DFT results

compound  symmetry  theory  theoretical density [g/cm^3]  mean nearest-neighbour distance [Å]  lattice parameter a [Å]  unit-cell edge length b [Å]  unit cell dimension c [Å]  conventional unit-cell parameter β [degrees]
monoclinic Li3Lu3Se5S  Cm, monoclinic  HSE  6.187  2.744  6.858  11.88  6.805  109.6